Calculated properties

* clean amorphous HfO2 after addition of HF at 2.5 nm⁻², recoil ejection of OH from the surface, kick along the outward normal to the group OH as a whole, which has 3 O-Hf bonds to the surface and whose O lies 1.76 Å below the highest atom, 1.19 nm² cell at 0 K, one trajectory after a recoil of 8.592 eV: r2SCAN molecular dynamics (remark: a learned potential made the glass) change in OH height from 0 to 5.58 fs 0.54 Å, change in OH height from 0 to 11.76 fs 1.06 Å, change in OH height from 0 to 19.24 fs 1.58 Å, change in OH height from 0 to 27.98 fs 2.08 Å, change in OH height from 0 to 36.98 fs 2.50 Å, change in OH height from 0 to 48.85 fs 3.00 Å